Simulation summary

HfSnTiSe<sub>6</sub> (space group Cm, No. 8) was studied in HSE06+D3(BJ), where its theoretical band-gap energy equals 0.59 eV.

Within HSE, stannite Cu<sub>2</sub>CdSnS<sub>4</sub> (space group I-42m, No. 121) (uniaxial [001] strain of +2.4%) is found to have a theoretical band-gap energy of 1.20 eV. Experimentally, unstrained Cu2CdSnS4 (tetragonal, I-42m) has a band gap of 1.4 eV.

Sr<sub>4</sub>PbTe<sub>3</sub>Se<sub>2</sub> (space group Cm, No. 8) was studied in HSE12s (remark: doubtful: it includes the strain energy of another functional's geometry), where its ΔE<sub>mix</sub> vs. I4/m Sr<sub>4</sub>PbSe<sub>5</sub> and I4/m Sr<sub>4</sub>PbTe<sub>5</sub> equals 18.29 meV per atom.

Within DFT-LDA, ZrPtPd<sub>2</sub> (space group P4/mmm, No. 123) is found to have a formation energy from the elements of -0.96 eV per atom.

calcite CaCO<sub>3</sub> (space group R-3c, No. 167) (pressure: 4 GPa) was studied in MS0, where its theoretical lowest direct band-gap energy E<sub>dir</sub> equals 6.019 eV.

Ta2MoPd (space group P4/mmm) was studied in r²SCAN (remark: without LO-TO splitting), where its maximum zone-center phonon frequency (no LO-TO splitting) equals 243 cm⁻¹.

Within BLYP, Zn5S3Se2 (space group Cm) is found to have an atomic volume of 23.2 Å^3/atom.

Within vdW-DF-cx, NaKSe (space group P4/nmm) is found to have an electron effective mass of 0.25 m0.

Within rVV10, PtNbSe4 (space group P2/m) is found to have a lowest zone-centre optic mode frequency (negative when imaginary) of -108.1 cm⁻¹.

Within r²SCAN, RhNiP (space group F-43m, No. 216) is found to have a density of states within about 0.2 eV of the Fermi energy of 0.515 states/eV per atom, a Fermi-surface average of v<sub>F</sub> of 4.596 10⁵ m/s, a G<sub>Hill</sub> of 67.01 GPa, an E<sub>Hill</sub> of 182.6 GPa, a C<sub>11</sub> of 317.9 GPa and a C<sub>12</sub> of 172.6 GPa.

Within r²SCAN, Na<sub>2</sub>HOCl (space group P2<sub>1</sub>/m, No. 11) is found to have a density of 2.171 g/cm3, an average distance from each atom to its closest neighbor of 1.855 angstrom, a unit cell dimension b of 3.634 angstrom, a lattice parameter c of 7.267 angstrom and a mean bond length at the Na site for 4-fold coordination of 2.434 angstrom.

Within DFT-LDA, In<sub>4</sub>N<sub>3</sub>P (space group Cm, No. 8) is found to have a formation energy from the elements of -0.05 eV per atom.